Within r2SCAN on r2SCAN+rVV10 geometries, a freestanding (100)-oriented Hf₀.₅Zr₀.₅O₂ thin film 6 cation layers thick, cut from the ferroelectric orthorhombic Pca2_1 phase (polar axis c, Hf and Zr in alternating planes, 1×2 cell, bare, doped with 1 Mg for Hf and 1 O vacancy per 51 Å² cell, dopants in the outermost cation layer at the face with the lower vacuum level before doping) (remark: the same calculation in r2SCAN+rVV10 missed its lab check; the doped film is only metastable with the dopants in the middle; includes a rearrangement of a face with the dopants in the middle) is found to have a segregation energy relative to the film centre, negative if favourable of -1.246 eV per Mg.